Computed values

compound & symmetry & functional & remark & result \\
\hline
SrAg$_2$SiS$_4$ & I222, no. 23 & r2SCAN & - & highest phonon frequency 537 cm-1; highest longitudinal phonon frequency at gamma 537 cm-1; mean phonon frequency 197 cm-1; Debye temperature of the mean phonon frequency 378 K; widest phonon gap 97 cm-1; zero point energy 36.6 meV/atom \\
Sr6Mn5O15 & R32 & r²SCAN+U & - & highest phonon frequency 719 cm-1; highest longitudinal phonon frequency at gamma 713 cm-1; mean phonon frequency 328 cm-1; Debye temperature of the mean phonon frequency 629 K; widest phonon gap 25 cm-1; zero point energy 60.9 meV/atom \\
Rb$_3$TlIn$_2$O$_6$ & C2/m, no. 12 & r2SCAN & - & highest phonon frequency 484 cm-1; highest longitudinal phonon frequency at gamma 479 cm-1; mean phonon frequency 239 cm-1; Debye temperature of the mean phonon frequency 459 K; widest phonon gap 41 cm-1; zero point energy 44.5 meV/atom \\
delafossite AgScO2 & R-3m & r2SCAN & - & highest phonon frequency 689 cm-1; highest longitudinal phonon frequency at gamma 689 cm-1; mean phonon frequency 313 cm-1; Debye temperature of the mean phonon frequency 601 K; widest phonon gap 0 cm-1; zero point energy 58.2 meV/atom \\
La$_2$MgZrO$_6$ & P2$_1$/c, no. 14 & r2SCAN & - & highest phonon frequency 680 cm-1; mean phonon frequency 312 cm-1; Debye temperature of the mean phonon frequency 598 K; widest phonon gap 39 cm-1; zero point energy 57.9 meV/atom; isochoric specific heat at 298 K 0.413 J/(g K) \\
orthorhombic AlScCa$_{2}$S$_{5}$ & Cmc2$_{1}$, orthorhombic & r2SCAN & - & highest phonon frequency 537 cm-1; highest longitudinal phonon frequency at gamma 537 cm-1; mean phonon frequency 225 cm-1; Debye temperature of the mean phonon frequency 432 K; widest phonon gap 39 cm-1; zero point energy 41.9 meV/atom \\
YBiIrO6 & P-31c & r2SCAN & has imaginary modes; may be too low, without LO-TO splitting & highest phonon frequency 665 cm-1 \\
CuNiFe$_4$O$_8$ & C2/m, no. 12 & r²SCAN+U & - & highest phonon frequency 700 cm-1; mean phonon frequency 355 cm-1; Debye temperature of the mean phonon frequency 681 K; widest phonon gap 0 cm-1; zero point energy 66.0 meV/atom; isochoric specific heat at 298 K 0.569 J/(g K) \\
CrP$_2$S$_7$ & C2, no. 5 & r²SCAN+rVV10 & - & highest phonon frequency 575 cm-1; mean phonon frequency 262 cm-1; Debye temperature of the mean phonon frequency 502 K; widest phonon gap 64 cm-1; zero point energy 48.7 meV/atom; isochoric specific heat at 298 K 0.627 J/(g K) \\
Y$_2$Cu$_2$O$_2$TeS & P4mm, no. 99 & r2SCAN & - & highest phonon frequency 594 cm-1; highest longitudinal phonon frequency at gamma 572 cm-1; mean phonon frequency 216 cm-1; Debye temperature of the mean phonon frequency 414 K; widest phonon gap 51 cm-1; zero point energy 40.1 meV/atom \\
RbZn(SO$_4$)Cl & P2$_1$/c, no. 14 & r2SCAN & - & highest phonon frequency 1271 cm-1; highest longitudinal phonon frequency at gamma 1271 cm-1; mean phonon frequency 387 cm-1; Debye temperature of the mean phonon frequency 742 K; widest phonon gap 310 cm-1; zero point energy 72.0 meV/atom \\
Cu$_6$TaVS$_8$ & P$\bar{4}$m2, no. 115 & r2SCAN & - & highest phonon frequency 460 cm-1; highest longitudinal phonon frequency at gamma 459 cm-1; mean phonon frequency 221 cm-1; Debye temperature of the mean phonon frequency 423 K; widest phonon gap 89 cm-1; zero point energy 41.0 meV/atom \\
MgGaAlO$_4$ & P4$_1$22, no. 91 & r2SCAN & - & highest phonon frequency 834 cm-1; highest longitudinal phonon frequency at gamma 834 cm-1; mean phonon frequency 435 cm-1; Debye temperature of the mean phonon frequency 835 K; widest phonon gap 9 cm-1; zero point energy 80.9 meV/atom \\
Ba2YWO6 & P42/m & r²SCAN+U & - & highest phonon frequency 813 cm-1; mean phonon frequency 280 cm-1; Debye temperature of the mean phonon frequency 537 K; widest phonon gap 99 cm-1; zero point energy 52.1 meV/atom; isochoric specific heat at 298 K 0.323 J/(g K) \\
YNiGa$_4$ & Cmcm, no. 63 & r2SCAN & - & highest phonon frequency 281 cm-1; mean phonon frequency 151 cm-1; Debye temperature of the mean phonon frequency 289 K; widest phonon gap 0 cm-1; zero point energy 28.0 meV/atom; isochoric specific heat at 298 K 0.334 J/(g K) \\
K3Nb(O2)4 & I-42m & r2SCAN & - & highest phonon frequency 911 cm-1 \\